Calculations on GaBSb2 (P3m1, trigonal) with PET-OMAD-S (machine-learned potential) yield a bulk modulus of 68 GPa.
With SevenNet-l3i5 (machine-learned potential), we obtain for Ru2Co3Ni3 (P-4m2) a bulk modulus of 237 GPa.
Calculations on ZnSe (P4_2/mnm, tetragonal) with PBEsol yield a bulk modulus of 59 GPa. Experiment gives ZnSe (F-43m) a bulk modulus of 64.57 GPa.
With PET-OMat-S+D3(BJ) (machine-learned potential), we obtain for SnHfSSe3 (P3m1, trigonal) a bulk modulus of 39 GPa.
Calculations on LiCuIBr (P3m1) with PBE+U+SOC yield a bulk modulus of 24 GPa.
Calculations on SnGe7 (P-43m, cubic) with r²SCAN yield a bulk modulus of 65 GPa.
Calculations on PbGe3 (P-4m2, tetragonal) with r2SCAN+rVV10 yield a bulk modulus of 55 GPa.
Calculations on K4HI3 (P4/mmm, tetragonal) with PBE+D3 yield a bulk modulus of 12 GPa.